Computed values

crystal; system; functional; remark; result
surface dissociation step CH2CHCCH* + * → CH2CHCC* + H* on Al/Co-terminated CoAl(110); -; RPBE//rev-vdW-DF2; -; "activation energy from the adsorbed reactant 0.91 eV; transition-state energy relative to the gas-phase reactant -0.94 eV"
NH2N(ads) → NH2(ads) + N(ads) on the Ru(10-11) surface; -; r2SCAN+rVV10//rev-vdW-DF2; the same calculation in rev-vdW-DF2 missed its lab check; activation energy from the adsorbed reactant 0.57 eV
dissociation of adsorbed CNH into adsorbed CN and adsorbed H on the Si-terminated (021) surface of C49-TiSi2 (indexed with a < c < b); -; optB88-vdW//rev-vdW-DF2; the same calculation in rev-vdW-DF2 missed its lab check; activation energy from the adsorbed reactant 1.01 eV
PF2(ads) → PF(ads) + F(ads) on the Co(0001) surface; -; optB88-vdW//rev-vdW-DF2; the same calculation in rev-vdW-DF2 missed its lab check; activation energy from the adsorbed reactant 0.73 eV
reaction Mo(CH2CHCH2)Cp(CO)2* → Mo(CH2CHCH2)Cp(CO)* + CO* on Mo(110) precovered with 1.7 CH2CHCH2 per nm²; A = 1.75 nm²; optB88-vdW//rev-vdW-DF2; "the same calculation in rev-vdW-DF2 missed its lab check on clean surfaces' barriers; an adsorbed state may be short-lived"; activation energy from the adsorbed reactant 0.13 eV
cleavage of hydrogen from surface-bound CH3CCH, with CH3CC and H both staying adsorbed, on TaSi2(10-12) terminated by silicon; -; r2SCAN+rVV10//rev-vdW-DF2; "the same calculation in rev-vdW-DF2 missed its lab check; the surface itself rearranges"; "activation energy from the adsorbed reactant 1.03 eV; transition-state energy relative to the gas-phase reactant -1.67 eV"
SiI3CH3* → SiI2CH3* + I* on the Si-terminated tetragonal MoSi2(112) surface; -; rev-vdW-DF2; this method missed its lab check; "activation energy from the adsorbed reactant 0.31 eV; transition-state energy relative to the gas-phase reactant -0.47 eV"
the reaction CH3C(O)CHCHCHCH* → CH2C(O)CHCHCHCH* + H* on Ir(211); -; optB88-vdW//rev-vdW-DF2; the same calculation in rev-vdW-DF2 missed its lab check; activation energy from the adsorbed reactant 0.55 eV
the reaction Nb(cyclo[CCHCHCHCH])(Cp)* → Nb(Cp)* + cyclo[CCHCHCHCH]* on Si-terminated NbSi2(10-12); -; RPBE//rev-vdW-DF2; the barrier may be far too high, as the path may not begin at the reactant's lowest pose; activation energy from the adsorbed reactant 0.64 eV
the reaction WOCl4* → WOCl3* + Cl* on Si-terminated tetragonal WSi2(112); -; RPBE//rev-vdW-DF2; "the barrier may be too low, as DFT didn't follow the whole path; the saddle is mainly another motion than the bond's breaking"; "activation energy from the adsorbed reactant 0.36 eV; transition-state energy relative to the gas-phase reactant -0.47 eV"
cleavage of hydrogen from surface-bound CH3C(CH3)N, with CH3C(CH2)N and H both staying adsorbed, on Mo3Si(110) terminated by silicon; -; rev-vdW-DF2; this method missed its lab check; activation energy from the adsorbed reactant 1.00 eV
adsorbed-state dissociation Cu(CH3CH(CH2)NC(CH3)NCH(CH3)CH3)* → Cu* + CH3CH(CH2)NC(CH3)NCH(CH3)CH3* on θ-CuAl2(001) terminated by Al; -; RPBE//rev-vdW-DF2; "the saddle has no imaginary mode on a rigid slab; the surface itself rearranges"; activation energy from the adsorbed reactant 0.75 eV